Computed values

BeZn4SeTe4 in Imm2, +0.75% biaxial strain in the (001) plane by r2SCAN meta-GGA (remark: without LO-TO splitting) -> highest optical phonon frequency at Γ 438 cm^-1
weberite Sr2Sb2O7, -1.6% biaxial strain in the (001) plane by DFT (PBEsol) (remark: without LO-TO splitting) -> highest optical phonon frequency at Γ 779 cm^-1